Formula & Space group & Functional & Remark & Alloy formation enthalpy from the I222 parent compounds CaAu2SiSe4 and CaCu2SiSe4 [meV atom⁻¹] \\
\hline
AuCaCuSe4Si & C2 & SOGGA & doubtful: the cell and its end members may not have kept one structure & 2.869 \\